Within PBEsol+DMFT, BaRh2Cd (R-3m, rhombohedral) is found to have a long-time d-shell moment in the paramagnet (maximum over sites) of 0.119 Bohr magnetons, a largest instantaneous d-shell moment m_inst of 1.092 Bohr magnetons and a quasiparticle mass renormalisation of 1.264.
Within PBEsol+DMFT, PtPdAgGa (P4mm, tetragonal) is found to have a long-time d-shell moment in the paramagnet (maximum over sites) of 0.012 Bohr magnetons, a largest instantaneous d-shell moment m_inst of 0.674 Bohr magnetons and a quasiparticle mass renormalisation of 1.007.
TaMn3Ge2C2 (P3m1, trigonal) was studied in PBEsol+DMFT, where its long-time d-shell moment in the paramagnet (maximum over sites) equals 1.712 Bohr magnetons and its largest instantaneous d-shell moment m_inst equals 2.453 Bohr magnetons.
Within PBEsol+DMFT, CoNiCu4 (P4/mmm, tetragonal) is found to have a long-time d-shell moment in the paramagnet (maximum over sites) of 1.169 Bohr magnetons, a largest instantaneous d-shell moment m_inst of 1.682 Bohr magnetons and a quasiparticle mass renormalisation of 2.994.
Within PBEsol+DMFT, V2WSi2 (P4/mbm, tetragonal) is found to have a long-time d-shell moment in the paramagnet (maximum over sites) of 0.240 Bohr magnetons, a largest instantaneous d-shell moment m_inst of 1.820 Bohr magnetons and a quasiparticle mass renormalisation of 1.198.
Within PBEsol+DMFT, Nb3C2 (P4/mbm, tetragonal) is found to have a long-time d-shell moment in the paramagnet (maximum over sites) of 0.077 Bohr magnetons, a largest instantaneous d-shell moment m_inst of 1.679 Bohr magnetons and a quasiparticle mass renormalisation of 1.066.
Within PBEsol+DMFT, L12 TiAl3 (Pm-3m) is found to have a long-time d-shell moment in the paramagnet (maximum over sites) of 0.168 Bohr magnetons, a largest instantaneous d-shell moment m_inst of 1.656 Bohr magnetons and a quasiparticle mass renormalisation of 1.128.
ZrRu3Si2 (P6/mmm, hexagonal) was studied in PBEsol+DMFT, where its long-time d-shell moment in the paramagnet (maximum over sites) equals 0.122 Bohr magnetons, its largest instantaneous d-shell moment m_inst equals 1.449 Bohr magnetons and its quasiparticle mass renormalisation equals 1.166.
Within PBEsol+DMFT, zinc-blende CoN (pressurized to 6 GPa) is found to have a long-time d-shell moment in the paramagnet (maximum over sites) of 0.259 Bohr magnetons, a largest instantaneous d-shell moment m_inst of 1.624 Bohr magnetons and a quasiparticle mass renormalisation of 1.425.
LaNiZnGa (R3m) was studied in PBEsol+DMFT, where its long-time d-shell moment in the paramagnet (maximum over sites) equals 0.075 Bohr magnetons, its largest instantaneous d-shell moment m_inst equals 0.972 Bohr magnetons and its quasiparticle mass renormalisation equals 1.104.
rutile VO2 (P4_2/mnm, tetragonal) was studied in PBEsol+DMFT, where its long-time d-shell moment in the paramagnet (maximum over sites) equals 0.652 Bohr magnetons, its largest instantaneous d-shell moment m_inst equals 1.574 Bohr magnetons and its quasiparticle mass renormalisation equals 2.024.
Sc2PtPd (Fm-3m) was studied in PBEsol+DMFT, where its long-time d-shell moment in the paramagnet (maximum over sites) equals 0.019 Bohr magnetons, its largest instantaneous d-shell moment m_inst equals 0.738 Bohr magnetons and its quasiparticle mass renormalisation equals 1.005.
TiIrPtFe (Pmmm, orthorhombic) was studied in PBEsol+DMFT, where its long-time d-shell moment in the paramagnet (maximum over sites) equals 1.901 Bohr magnetons, its largest instantaneous d-shell moment m_inst equals 2.409 Bohr magnetons and its quasiparticle mass renormalisation equals 3.668.
Within PBEsol+DMFT, RuSi2Al6 (P-62m, hexagonal) is found to have a long-time d-shell moment in the paramagnet (maximum over sites) of 0.030 Bohr magnetons, a largest instantaneous d-shell moment m_inst of 1.333 Bohr magnetons and a quasiparticle mass renormalisation of 1.020.
Within PBEsol+DMFT, TiPtNiZn (I-4m2, tetragonal) is found to have a long-time d-shell moment in the paramagnet (maximum over sites) of 0.103 Bohr magnetons, a largest instantaneous d-shell moment m_inst of 1.622 Bohr magnetons and a quasiparticle mass renormalisation of 1.267.
NiO (R-3m, rhombohedral) (uniaxial strain ∥ [1-100]: -3%, transverse dimensions constant) was studied in PBEsol+DMFT, where its long-time d-shell moment in the paramagnet (maximum over sites) equals 1.871 Bohr magnetons and its largest instantaneous d-shell moment m_inst equals 1.903 Bohr magnetons.
AgCuO2 (Pmmm) was studied in PBEsol+DMFT, where its long-time d-shell moment in the paramagnet (maximum over sites) equals 0.262 Bohr magnetons, its largest instantaneous d-shell moment m_inst equals 0.801 Bohr magnetons and its quasiparticle mass renormalisation equals 1.441.
YTiO (P4/nmm) was studied in PBEsol+DMFT, where its long-time d-shell moment in the paramagnet (maximum over sites) equals 0.377 Bohr magnetons, its largest instantaneous d-shell moment m_inst equals 1.655 Bohr magnetons and its quasiparticle mass renormalisation equals 1.387.
Within PBEsol+DMFT, LaPdMnGe2 (I-4m2) (+1% biaxial strain in the (110) plane) is found to have a long-time d-shell moment in the paramagnet (maximum over sites) of 3.544 Bohr magnetons and a largest instantaneous d-shell moment m_inst of 3.692 Bohr magnetons.
HfV2O4 (I4_1/amd, tetragonal) was studied in PBEsol+DMFT, where its long-time d-shell moment in the paramagnet (maximum over sites) equals 2.823 Bohr magnetons and its largest instantaneous d-shell moment m_inst equals 2.927 Bohr magnetons.
Within PBEsol+DMFT, YCo2Ag (P4/mmm, tetragonal) (with the lattice vectors of ScCo2Ag) is found to have a long-time d-shell moment in the paramagnet (maximum over sites) of 0.572 Bohr magnetons, a largest instantaneous d-shell moment m_inst of 1.445 Bohr magnetons and a quasiparticle mass renormalisation of 2.000.
Ir5Ni (P4/mmm, tetragonal) was studied in PBEsol+DMFT, where its long-time d-shell moment in the paramagnet (maximum over sites) equals 0.141 Bohr magnetons, its largest instantaneous d-shell moment m_inst equals 1.065 Bohr magnetons and its quasiparticle mass renormalisation equals 1.107.
HfZrCo2As2 (P-4m2, tetragonal) was studied in PBEsol+DMFT, where its long-time d-shell moment in the paramagnet (maximum over sites) equals 0.045 Bohr magnetons and its largest instantaneous d-shell moment m_inst equals 1.345 Bohr magnetons.
Within PBEsol+DMFT, HfMo2VC4 (P4/mmm, tetragonal) is found to have a long-time d-shell moment in the paramagnet (maximum over sites) of 0.224 Bohr magnetons, a largest instantaneous d-shell moment m_inst of 1.784 Bohr magnetons and a quasiparticle mass renormalisation of 1.153.